Formula & Symmetry & System & Theory & Remark & Result \\
\hline
monoclinic ZrO2 & - & Tc-on-Zr substitution (Tc_Zr), total spin moment of 2 μB in the +1 charge state and 3 μB in the 0 charge state & HSE06 hybrid DFT & such energies were too low in their lab check & vertical emission energy if radiative (electron capture at charge +1) 1.77 eV; vertical photoionization energy (electron release from charge 0) 4.64 eV \\
monoclinic HfO2 & - & Si-Si pair (Si_Hf–Si_Hf), net spin moment: 0 μB for charge -2, 1 μB for charge -3, metastable defect configuration for charge -2 & HSE06 hybrid DFT & a lower electronic state was found; one charge is never the lowest (negative U); the pair isn't bound at some charges; the host also self-traps holes; such energies were too low in their lab check & vertical emission energy if radiative (hole capture at charge -3) 3.36 eV \\
α-quartz SiO2 & P3221 & P on Si's site next to Sn on Si's site, net spin 1 μB at charge 0 and 0 μB at charge -1, in a metastable form at charge -1 & DD-r²SCAN & such values missed their lab check & vertical emission energy if radiative (electron capture at charge 0) 1.76 eV; vertical photoionization energy (electron release from charge -1) 5.08 eV; vertical emission energy if radiative (hole capture at charge -1) 5.50 eV; vertical photoionization energy (hole release from charge 0) 8.82 eV \\
ordered Hf0.5Zr0.5O2 & Pc, #7 & S-on-O substitution (S_O), O site, 2 Hf + 1 Zr neighbours at a mean 2.11 Å, net moment 1 μB at charge +1 and 0 μB at charge 0 & HISS & one charge is never the lowest (negative U); such values missed their lab check & vertical emission energy if radiative (electron capture at charge +1) 3.39 eV; vertical photoionization energy (electron release from charge 0) 5.47 eV \\
4H-SiC & - & S-C pair (S_C–C_i), C(h) site, total magnetization 1 μ_B (q = +1) and 0 μ_B (q = 0), metastable structure at q = 0 & DD-r²SCAN & such values missed their lab check & vertical emission energy if radiative (electron capture at charge +1) 1.15 eV; vertical photoionization energy (electron release from charge 0) 2.30 eV; vertical emission energy if radiative (hole capture at charge 0) 1.21 eV; vertical photoionization energy (hole release from charge +1) 2.35 eV \\
cubic In2O3 & - & H-O pair (H_i–O_i), net spin moment: 1 μB for charge +2, 0 μB for charge +1, metastable defect configuration for charge +2 & HISS & the pair isn't bound at some charges; such values missed their lab check & vertical emission energy if radiative (electron capture at charge +2) 1.13 eV \\
alpha-Al2O3 & R-3c, #167 & C-vacancy pair (C_O–V_O), total spin moment of 0 μB in the 0 charge state and 1 μB in the -1 charge state & HSE06 hybrid DFT & a lower electronic state was found; such energies were too low in their lab check & vertical emission energy if radiative (electron capture at charge 0) 1.70 eV; vertical photoionization energy (electron release from charge -1) 4.51 eV; vertical emission energy if radiative (hole capture at charge -1) 3.61 eV; vertical photoionization energy (hole release from charge 0) 6.41 eV \\
monoclinic Ga2O3 & - & P-on-O substitution (P_O), oxygen site having 3 gallium neighbours, mean distance 1.91 Å, excess of spin-up over spin-down worth 1 μB at charge +2 and 0 μB at charge +1, charge +1 relaxed to a metastable form & HSE06 hybrid DFT & one charge is never the lowest (negative U); such energies were too low in their lab check & vertical emission energy if radiative (electron capture at charge +2) 0.89 eV; vertical photoionization energy (electron release from charge +1) 3.22 eV \\